DFT results

Formula; Space group; Functional; Hole effective mass (harmonic mean over directions) [mₑ]
SnPtSSe3; Pm; GLLB-SC; 0.300